## LiC2HO2 [P-1], (010) surface, 4.7 Å film
HSE12 results
ionization energy: 7.4 eV

## CsPbF3 [R3c], neutral F vacancy, 30-atom cell
DFT-r2SCAN results
net spin moment of the cell: 1 μB
largest spin moment on one atom: 0.241 μB

## titanium niobium vanadium nitride (Ti4Nb3VN8) [Cm], Mo on the Ti site (Mo_Ti) (site 3 of 4), 1 out of 12
r2SCAN+SOC results
substitution energy: 3.4 eV

## Ga2GeO5 [Cmcm]
DFT-PBEsol results
calculated smallest direct gap: 2.817 eV